First-principles data

According to DFT-PBE, ZnF2 [P3121] has a magnetic moment per atom of 0.00 μB per atom.